{"formula": "decomposition of surface-bound CH2NH to CHNH* and H* on Ru/Si-terminated CsCl-type RuSi (110)", "xc": "optB88-vdW//rev-vdW-DF2", "remark": "not checked against measurements", "energy change of the surface reaction, each species adsorbed on its own [eV]": 0.19}
{"formula": "CH2NC(CH3)NC adsorbed on Ru(0001)", "xc": "optB88-vdW//rev-vdW-DF2", "remark": "the same calculation in rev-vdW-DF2 missed its lab check", "E_f [CH4(g)/NH3(g)/H2(g) reference] [eV]": 3.94}
{"formula": "reactant complex of the gas-phase ligand exchange Pt(MeCp)(CH3)3 + AlH3 → PtH(MeCp)(CH3)2 + AlH2(CH3)", "case": "in the singlet electronic state", "xc": "PW6B95-D3(BJ)//ωB97X-D3(BJ)", "remark": "not checked against measurements", "ΔH(298 K) relative to separated reactants [kJ mol⁻¹]": -74.7}
{"formula": "wurtzite cadmium(II) selenide", "case": "Al replacing Cd", "xc": "r2SCAN+rVV10", "d_NN(Al–Se) at q = +1 [Å]": 2.42, "off-center displacement of Al (charge state +1) [Å]": 0.01}
{"formula": "Cu", "sg": "Fm-3m", "case": "free-standing 4.05 nm thick (110) film, 32 atomic layers, 300 K, current along [1-10]", "xc": "RPBE on rescaled r2SCAN geometries", "remark": "not checked against measurements", "ballistic conductance per unit width for a Fermi level shift of -0.2 eV [G₀/nm]": 58.6, "ballistic conductance per unit width for a Fermi level shift of -0.1 eV [G₀/nm]": 58.7, "ballistic conductance per unit width for a Fermi level shift of +0.1 eV [G₀/nm]": 59.9, "ballistic conductance per unit width for a Fermi level shift of +0.2 eV [G₀/nm]": 60.7}
{"formula": "free-standing cubic (P-43m) HfO2(111) slab with 3 cation layers", "case": "clean slab with symmetry constraints", "xc": "HSE06 on r2SCAN+rVV10 geometries", "remark": "this method missed its lab check; keeps its phase only while its symmetry is held; the k-mesh can miss a band edge", "ionisation potential from the bulk valence band maximum at the higher-vacuum-level face [eV]": 8.39, "bulk-referenced ionization potential on the side with the lower vacuum level [eV]": 8.36}
{"formula": "adatom of Mo on free-standing monolayer MoS2 (2H) under 2% biaxial compression", "xc": "HSE06", "remark": "the same atoms are lower as another defect; a charge is only barely stable; such values missed their lab check", "E(0/1-) - E_VBM [eV]": 2.50, "E_CBM - E(0/1-) [eV]": 0.00, "defect level ε(0/-1) with respect to the vacuum level [eV]": -3.78}
{"formula": "rutile TiO2 supercell (8 formula units) with 1 Hf substituting for Ti", "case": "(001) film, +2% epitaxial strain, C2 phase, parent rutile axes a ≤ b", "xc": "LDA", "remark": "not checked against measurements", "unit-cell dimension a [Å]": 4.678, "b [Å]": 4.678, "lattice parameter c [Å]": 2.923, "V per formula unit [Å3]": 31.98, "largest deviation of α, β or γ from 90° [°]": 0.4}
{"formula": "bond scission of adsorbed CH2CO that gives CHCO* and H* on nickel (111)", "xc": "harmonic transition-state theory on optB88-vdW//rev-vdW-DF2", "remark": "the same calculation in rev-vdW-DF2 missed its lab check on barriers", "200 °C forward rate constant, log10(k/s⁻¹)": 8.8, "300 °C forward rate constant, log10(k/s⁻¹)": 9.6, "400 °C forward rate constant, log10(k/s⁻¹)": 10.2, "lg(k_rev/s⁻¹) at 300 °C, site-normalised, unit coverages": 5.8, "log10 of the reaction probability per incident gas molecule at 300 °C": 0.0}
{"formula": "wurtzite Al0.75Sc0.25N with In on 12.5% of the cation sites", "case": "stress-free, one quasi-random Al30Sc12In6N48 cell", "xc": "r2SCAN", "remark": "the same calculation in r2SCAN+rVV10 missed its lab check", "thickness-extensional coupling factor squared, k_t² [%]": 12.5}
{"formula": "MoO2Cl on the (110) surface of molybdenum precovered with 16.9 silicon atoms per nm²", "case": "lateral cell area: 1.12 nm²", "xc": "rev-vdW-DF2", "d_min(Mo–Si), adsorbate Mo to surface Si [Å]": 2.52, "d_min(O–Si), adsorbate O to surface Si [Å]": 1.72, "intra-adsorbate Mo–Cl bond length [Å]": 2.30, "intra-adsorbate Mo–O bond length [Å]": 1.87}
{"formula": "Cl adatom on H-terminated Si(110) (one H per top-layer Si atom)", "case": "areal density of adsorbates: 0.80 nm⁻²", "xc": "r2SCAN+rVV10", "remark": "not checked against measurements; a bond of the surface opens", "adsorption energy (negative if bound) [eV]": -1.75, "E_ad referenced to 0.5 Cl2 [eV]": -0.44}
{"formula": "wet-chemical oxidation of SiGe by aqueous H2O2 as modeled at the Si-Si bond of the SiH2(OH)-Si(SiH3)2GeH3 cluster", "case": "microsolvated by 3 additional H2O, c(etchant) = 1 mol/L, oxidation in multiple steps", "xc": "ωB97M-V/SMD//B3LYP-D4", "remark": "this method missed its lab check; in ωB97M-V/SMD it lies below a neighboring minimum, so is no barrier from that side", "ΔG at 25 °C from the separated reactants to the first transition state (Si–O bond formation with hydrogen transfer) [kJ mol⁻¹]": 68.1, "Gibbs free energy of the second transition state (H transfer) relative to the separated reactants at 25 °C [kJ mol⁻¹]": 76.6}
{"formula": "gas-phase dissociation IrCp(C2Me2) → IrCp + MeC≡CMe", "case": "C2Me2: 2-butyne", "xc": "PBE0-D3(BJ)//ωB97X-D3(BJ)", "remark": "not checked against measurements", "BDE at 0 K [eV]": 4.46}
{"formula": "the gas-phase reaction GeMe4 + HF → GeMe3F + CH4", "xc": "PBE0-D3(BJ)", "remark": "not checked against measurements; the barrier from the reactants' complex may be much higher", "ΔH‡ (298 K), one step, relative to separated reactants [kJ mol⁻¹]": 137.3, "entropy change from separated reactants to the transition state of one step (298 K, 1 bar) [J/(mol K)]": -130}
{"formula": "rhodium monosilicide (RhSi)", "sg": "Pnma, no. 62", "case": "P replacing Si", "xc": "PBEsol + defect scattering theory", "remark": "not checked against measurements; only the initial slope, as a whole at.% may add far less; may not be converged with the cell's size", "direction-averaged residual resistivity per atomic percent in the dilute limit [μΩ cm per at.%]": 21.1}
{"formula": "Si vacancy near the HfO2/Si(001) interface", "case": "Si region, 1.7 Å from its upper (001) boundary with HfO2 (interface no. 1), 4 Si in the site's first coordination shell", "xc": "HSE06", "remark": "one site in one model", "net spin moment, q = +2 [Bohr magnetons]": 0.00, "nearest Si–Si spacing across the vacancy for q = +2 [Å]": 2.72}
{"formula": "α-cristobalite SiO2(101) with 4.9 Q³ silanols/nm²", "case": "Hf atom (bonded to 4 Cl, and to 2 O of the surface) of intact adsorbed HfCl4, adsorbed at an areal density of 0.61/nm²", "xc": "r2SCAN on r2SCAN+rVV10 geometries", "Bader charge on Hf in the ground state [e]": 2.43, "final-state partial charge on Hf from Bader analysis, including the charge of the core hole [e]": 2.45, "Bader electrons gained by the adsorbate upon core-hole creation (overestimates the charge transfer)": 0.17}
{"formula": "I adatom on Al/Sc-terminated Al3Sc(111) at an initial N coverage of 12.1 nm⁻²", "case": "lateral cell area: 1.16 nm²", "xc": "RPBE//rev-vdW-DF2", "remark": "the same calculation in rev-vdW-DF2 missed its lab check on clean surfaces; the surface itself rearranges; the layer has a lower arrangement that the search missed; may include a further rebuilding of the surface", "adsorption energy E_ads (negative = bound) [eV]": -2.88, "adsorption energy penalty vs. the clean surface (positive = weaker binding) [eV]": -0.36}
{"formula": "the Σ9 (552)/(-1-12)[1-10] asymmetric tilt grain boundary in CsCl-type IrAl", "xc": "PBEsol", "remark": "not checked against measurements", "work of separation (W_sep) [J m⁻²]": 3.33}
{"formula": "β-Si3N4(0001) surface with 6.0 F atoms and 6.0 NH groups per nm²", "case": "etch step (*N)2(*NH)SiF + HCl(g) → (*N)2SiClF···*NH2 (HCl adding across the Si-N back bond (to *NH)), 1.50 nm² slab model", "xc": "HSE06-D3(BJ)//r2SCAN+rVV10 with a ωB97M-V cluster correction", "remark": "not checked against measurements", "energy of adsorption before reaction (negative = favourable) [eV]": -0.26, "reaction energy from separated reactants to product [eV]": 0.86}
{"formula": "W native oxide (a-WO3 model, OH coverage 4.1 nm⁻²) versus a-SiO2 (OH coverage 4.1 nm⁻²)", "case": "initial uptake of bis(cyclopentadienyl)dimethylhafnium with no inhibitor, partial pressure of the precursor: 10 Pa", "xc": "transition-state theory on HSE06-D3(BJ)//r2SCAN+rVV10 (no better than guessing on published processes)", "remark": "r2SCAN+rVV10 missed its lab check on sticking probabilities; first steps on ideal surfaces, not a film's selectivity; one patch of a glass that a learned potential made; the slab has a lower form; this approach missed its lab check on selectivity", "log10 of the uptake rate on oxidised W over that on SiO2 at 150 °C": 0.0, "log10 of the uptake rate on oxidised W over that on SiO2 at 250 °C": 0.0, "log10 of the uptake rate on oxidised W over that on SiO2 at 350 °C": 0.1}
{"formula": "gas-phase dissociative ionization e⁻ + Nb(NtBu)(OH)3 → Nb(NtBu)(OH)2 + OH⁺ + 2 e⁻", "xc": "r2SCAN-D4//ωB97X-D3(BJ)", "remark": "not checked against measurements", "E_th (thermochemical, 0 K) [eV]": 18.01}
{"formula": "surface reaction SiCl3(a) → SiCl2(a) + Cl(a) on the Si termination of hexagonal MoSi2(10-11)", "xc": "harmonic transition-state theory on rev-vdW-DF2", "remark": "this method missed its lab check on barriers; the saddle is mainly another motion than the bond's breaking", "200 °C forward rate constant, log10(k/s⁻¹)": 8.9, "300 °C forward rate constant, log10(k/s⁻¹)": 9.5, "400 °C forward rate constant, log10(k/s⁻¹)": 10.0, "lg(k_rev/s⁻¹) at 300 °C, site-normalised, unit coverages": 2.3}
{"formula": "α-Al2O3(0001), hydroxylated, 15.3 bridging OH groups/nm²", "case": "reaction O-SiMe3* + ZnEt2 → O-ZnEt* + SiMe3Et (inhibitor's displacement; following O-H* + SiMe3(NMe2) → O-SiMe3* + HNMe2; the grafted Si is bonded to one O of the surface), lateral cell area of 1.37 nm²", "xc": "RPBE//r2SCAN+rVV10", "remark": "not checked against measurements; a lower path may exist", "surface reaction barrier from the adsorbed reactant, E_act [eV]": 3.52, "TS energy vs. separated reactants [eV]": 4.13, "reverse reaction barrier relative to the adsorbed product state [eV]": 4.12, "effective energy barrier including the desorption step (largest climb from any state to any later state) [eV]": 4.13}
{"formula": "the reactant complex of the gas-phase reaction Si(CH3)3(N(CH3)2) + Si(OH)3(Si(OH)3) → Si(CH3)3(Si(OH)3) + Si(OH)3(N(CH3)2)", "case": "singlet; second reactant: a molecular model of an oxygen vacancy, which is an Si-Si bond; surface modeled: silica", "xc": "PW6B95-D3(BJ)//ωB97X-D3(BJ)", "remark": "not checked against measurements", "ΔH(298 K) relative to separated reactants [kJ mol⁻¹]": -42.9}
{"formula": "manganese–tantalum neutral-atom pair in isolation", "case": "spin-polarized (unrestricted), lowest state found", "xc": "scalar-relativistic r2SCAN", "net unpaired electron count at an internuclear distance of 0.7 Å": 2, "net unpaired electron count at an internuclear distance of 0.8 Å": 0.00, "net unpaired electron count at an internuclear distance of 0.9 Å": 0.00, "net unpaired electron count at an internuclear distance of 1 Å": 0.00, "net unpaired electron count at an internuclear distance of 1.1 Å": 0.00, "net unpaired electron count at an internuclear distance of 1.3 Å": 0.00}
{"formula": "reaction ClCO(g) → CO(g) + Cl(g)", "xc": "ωB97M-V//ωB97X-D3(BJ)", "remark": "not checked against measurements", "BDE at 0 K [eV]": 0.29}
{"formula": "ordinary Si-O bond in the near-interface region of a-SiO2 on a-InGaZnO4, model 2", "case": "2.1 Å into the amorphous SiO2 from interface 1, total charge 0, reaction: Si-O + a free H atom → Si• + H-O", "xc": "r2SCAN", "remark": "one path at one site in one model; an end point may not be fully relaxed; the path dips below its end; not checked against measurements", "energy of the final state relative to the neutral site alone and a free H atom [eV]": 0.36}
{"formula": "Al(CH3)2ClF* + TaF4* -> Ta(CH3)F4* + Al(CH3)ClF* on Al-terminated Al3Ta (110)", "xc": "optB88-vdW//rev-vdW-DF2", "remark": "the same calculation in rev-vdW-DF2 missed its lab check; the saddle is only one stage's, and another may be higher; the barrier may be too low, as DFT didn't follow the whole path; DFT didn't follow the whole path", "E_a relative to separately adsorbed reactants [eV]": 1.11}
{"formula": "Si2H6* → SiH3SiH2* + H* on the Si-terminated TaSi2(10-12) surface", "xc": "RPBE//rev-vdW-DF2", "remark": "it probably has a faster way to split; the saddle is mainly another motion than the bond's breaking; further bonds break past the saddle", "E_a,app (from the gas-phase reactant) [eV]": -0.28}
{"formula": "manganese–copper neutral-atom pair in isolation", "case": "lowest-lying state found, rV(r)/(Z_1Z_2) in atomic units", "xc": "scalar-relativistic r2SCAN", "remark": "not checked against measurements", "screening function at an interatomic distance of 1.2 Å": 0.00338, "screening function at an interatomic distance of 1.3 Å": 0.00231, "screening function at an interatomic distance of 1.4 Å": 0.00151, "screening function at an interatomic distance of 1.5 Å": 0.000934, "screening function at an interatomic distance of 1.6 Å": 0.000524, "screening function at an interatomic distance of 1.8 Å": 1.78e-05}